Computed values

Ta4Cr3 (space group P6/mmm) was studied in SevenNet-l3i5 (machine-learned potential), where its min. optical phonon freq. at Γ (imag. as negative) equals 76.60 1/cm. Within HSE06, Cd2HgZnTe4 (space group P3m1) (+2.25% shear deformation between [0001] and [11-20]) is found to have a min. optical phonon freq. at Γ (imag. as negative) of 22.23 1/cm. CsInRuH6 (space group P312) was studied in r2SCAN, where its min. optical phonon freq. at Γ (imag. as negative) equals 36.58 1/cm, its relative permittivity ε_r (electronic contribution, averaged over directions) equals 4.222, its long-wavelength index of refraction (isotropic average) equals 2.055 and its birefringence (n_e − n_o) equals -0.364. NaLi2KI4 (space group I-42m) was studied in r2SCAN, where its min. optical phonon freq. at Γ (imag. as negative) equals 33.93 1/cm, its relative permittivity ε_r (electronic contribution, averaged over directions) equals 2.638, its long-wavelength index of refraction (isotropic average) equals 1.624 and its birefringence (n_e − n_o) equals -0.013. TaIrAuNi (space group I-4m2) was studied in BEEF-vdW, where its min. optical phonon freq. at Γ (imag. as negative) equals 93.42 1/cm. Within r²SCAN+rVV10, Si2I (space group R-3m) is found to have a min. optical phonon freq. at Γ (imag. as negative) of 28.44 1/cm, a κ_l,avg (300 K) of 17.19 W/(m·K), a phonon thermal conductivity perpendicular to the c-axis at 300 K of 25.15 W/(m·K) and a Tr(κ_L)/3 at 300 K with zero isotopic mass variance of 17.71 W/(m·K). CaSnS2 (space group P4/mmm) was studied in optB88-vdW, where its min. optical phonon freq. at Γ (imag. as negative) equals 65.12 1/cm. Within PBEsol, thortveitite-type scandium pyrogermanate (-0.75% isotropic strain within the (100) plane) is found to have a min. optical phonon freq. at Γ (imag. as negative) of -55.28 1/cm. Sc4Ga3N7 (space group R3m) was studied in PET-OMat-S (machine-learned potential), where its min. optical phonon freq. at Γ (imag. as negative) equals -107.2 1/cm. CsKPF6 (space group P3m1) was studied in PBEsol, where its min. optical phonon freq. at Γ (imag. as negative) equals 47.77 1/cm. KHfO3 (space group C2/m) was studied in MACE-MPA-0 (machine-learned potential), where its min. optical phonon freq. at Γ (imag. as negative) equals 87.43 1/cm. Within HSE06, TaRh2Al (space group P4/mmm) is found to have a min. optical phonon freq. at Γ (imag. as negative) of 129.9 1/cm. TiNbCu3Al3 (space group P4mm) was studied in PET-OMAD-S (machine-learned potential), where its min. optical phonon freq. at Γ (imag. as negative) equals 108.1 1/cm. Zr4Hf4SiGe3 (space group I4mm) was studied in PET-MAD-S 1.6 (machine-learned potential), where its min. optical phonon freq. at Γ (imag. as negative) equals 60.36 1/cm. Within SevenNet-0 (machine-learned potential), SnSiC (space group P-3m1) (ε = +3% along [1-100], all other strain components zero) is found to have a min. optical phonon freq. at Γ (imag. as negative) of 53.00 1/cm. SrAl2Te4 (space group I422) (-2.25% isotropic strain within the (001) plane) was studied in PBEsol, where its min. optical phonon freq. at Γ (imag. as negative) equals 37.86 1/cm, its relative permittivity ε_r (electronic contribution, averaged over directions) equals 8.443 and its long-wavelength index of refraction (isotropic average) equals 2.906. Within PET-OMAD-S (machine-learned potential), Hf2RhCu (space group P4/mmm) is found to have a min. optical phonon freq. at Γ (imag. as negative) of 75.70 1/cm. AlB2-type zirconium diboride (space group P6/mmm) (+1% equibiaxial strain in (10-10), other strain components zero) was studied in r2SCAN, where its min. optical phonon freq. at Γ (imag. as negative) equals 436.6 1/cm. Within r2SCAN, Sb3Al2PAs4 (space group R3m) is found to have a min. optical phonon freq. at Γ (imag. as negative) of -25.71 1/cm. Within BEEF-vdW, diyttrium carbide electride (-0.8% isotropic strain within the (0001) plane) is found to have a min. optical phonon freq. at Γ (imag. as negative) of 128.8 1/cm. Al2STe2 (space group I41md) was studied in MACE-MPA-0 (machine-learned potential), where its min. optical phonon freq. at Γ (imag. as negative) equals 47.25 1/cm. Within r2SCAN, Au3Ag2 (space group C2/m) is found to have a min. optical phonon freq. at Γ (imag. as negative) of 59.25 1/cm. Within r2SCAN, ScTaO4 (space group C2/m) is found to have a min. optical phonon freq. at Γ (imag. as negative) of 71.21 1/cm, a relative permittivity ε_r (electronic contribution, averaged over directions) of 4.054 and a long-wavelength index of refraction (isotropic average) of 2.014. Within HSE06, Zr4TiZn (space group P4/mmm) is found to have a min. optical phonon freq. at Γ (imag. as negative) of 75.04 1/cm.